{"compound": "AbC AbC-stacked parallel bilayer of ZnI2 with the CdI2 layer structure", "system": "stacking order: bottom → top, anions: uppercase", "method": "rev-vdW-DF2", "remark": "not checked against measurements", "ω_shear (rigid layers) [cm^-1]": 12.5, "interlayer breathing mode frequency in the rigid-layer approximation [cm^-1]": 24.0}
{"compound": "bilayer GaSe-structure In2SSe in AbbA CbbC stacking with S faces meeting at the interface (Se-In-In-S below, S-In-In-Se above)", "system": "stacking order: bottom → top, anions: uppercase", "method": "optB86b-vdW", "remark": "not checked against measurements", "ω_shear (rigid layers) [cm^-1]": 16.1, "interlayer breathing mode frequency in the rigid-layer approximation [cm^-1]": 23.8}